| formula | symmetry | system | functional | remark | lattice strain Δd/d0 of the (001) planes [%] |
|---|---|---|---|---|---|
| KCrAs2O7 | C2, monoclinic | (001) biaxial strain, ε = -4.5% | DFT (PBEsol) | doubtful: the cells may differ in a second way, such as a distortion that only some of them made, so their differences needn't come from the stated change | 11.38 |